GeSi3C3Sn in P3m1, trigonal; revTPSS; DOS within ~0.2 eV of EF 0.131 states/eV per atom
SnPbCs2Br6 in P4/mmm, tetragonal; PBE; calculated direct gap Eg,dir 1.063 eV
AlInN2 in P3m1, trigonal, +1% biaxial strain in the (0001) plane; HSEsol; calculated band gap 1.9 eV [expt.: Al0.5In0.5N (alloy, wurtzite, P63mc): optical gap 2.56 eV (film, sputtered on sapphire, degenerate n-type 10^20-10^21 cm-3, Burstein-Moss shifted)]
beta-GaN; r2SCAN; εs 10 [expt.: static permittivity 9.4 (zincblende, 300 K)]